Crystal, Symmetry, System, Functional, Remark, Result
indium gallium zinc oxide, P2/m, "H at an interstitial site, +1 charge state, Ga and Zn arranged in ordered rows", r²SCAN, "such values missed their lab check, which had only other elements", "Zn 2p ΔBE (initial state, defective minus perfect crystal, 2-atom average at 2.2 Å from the defect center) 0.65 eV; ΔEB(Ga 2p) w.r.t. perfect bulk (initial-state approx., 1 atom, 2.3 Å from defect center) 0.60 eV; ΔEB(In 3d) w.r.t. perfect bulk (initial-state approx., 1 atom, 2.3 Å from defect center) 0.47 eV; ΔEB(Ga 2p) w.r.t. perfect bulk (initial-state approx., 1 atom, 3.6 Å from defect center) 0.61 eV"
wurtzite zinc monoxide, -, "Cd atom occupying a Zn lattice site, charge state 0", r²SCAN, "such values missed their lab check, which had only other elements", "Zn 2p ΔBE (initial state, defective minus perfect crystal, 10-atom average at 3.3 Å from the defect center) -0.01 eV; ΔEB(Zn 2p) w.r.t. perfect bulk (initial-state approx., 1 atom, 5.2 Å from defect center) 0.06 eV"